Hf3IrSb2Zr3 in #157, neutral hafnium monovacancy, simulation box of 27 atoms / PBEsol / density of states within about 0.4 eV of the Fermi energy: 0.759 states/eV per atom
Ta5Mo2, (001) film, about 14 Å thick ({310} on the underlying cubic axes), with Hf for the outermost Ta / PBEsol / E_vac − E_F: 3.46 eV
Cu4MgPt in #216, substitutional indium on the magnesium site, 1 out of 4 / WC / density of states within about 0.4 eV of the Fermi energy: 0.371 states/eV per atom
LaAg2Zn2 in I4/mmm, (100) surface, 8.5 Å film / r2SCAN / surface formation energy: 0.95 J/m²
AgCaNi4 in #119 / PBEsol+DMFT / maximum PM-phase persistent d-shell moment: 0.239 μ_B / largest instantaneous d-shell magnetic moment: 0.989 μ_B / quasiparticle mass enhancement 1/Z: 2.077
Al9Ni2Sr in #191, substitutional palladium on the nickel site, 1 out of 12 / r2SCAN / ΔE_sub: 0.04 eV
LuNbO6Sr2 in #14 / HSE06 / formation energy per atom: -3.21 eV atom⁻¹
Cu2NbZr3 in #123, (110) face, 9.3 Å thick film / HSE06 / E_vac − E_F: 3.83 eV
Al2BGa2N5 in #44, substitutional silicon on the nitrogen site (site 1 of 5), Si doping level: 10% / DD-r2SCANH (remark: doubtful) / total spin magnetic moment of the cell: 0.333 μ_B / max. atomic spin moment m_s: 0.176 μ_B
Ag (elemental silver), substitutional rhodium impurity, 1 out of 27 / r2SCAN (remark: doubtful) / density of states within about 0.4 eV of the Fermi energy: 0.252 states/eV per atom
Hf2AlN in R-3m, (11-20) surface, 9.5 Å film / HSE06 / theoretical band gap: 0.00 eV
rhombohedral barium bismuthate, substitutional molybdenum on the bismuth site (site 2 of 2), 1 out of 6 / LDA (remark: doubtful: it includes the strain energy of another functional's geometry) / ΔE_sub: -5.60 eV
CdGaNO in #29, substitutional lead on the gallium site, 1 out of 8 / SevenNet-0 (machine-learned potential) / ΔE_sub: 2.96 eV
CSb2Ti6 in #189, neutral native antimony interstitial, 27-atom supercell, referenced to the pure elements / PET-OMat-S (machine-learned potential) / formation enthalpy: 0.92 eV
Ca2CsH6Rb in #225 / HSEsol / theoretical band gap: 4.17 eV
fluorite-type purple gold, substitutional magnesium on the gold site, 1 out of 8 / PBEsol / density of states within about 0.4 eV of the Fermi energy: 0.281 states/eV per atom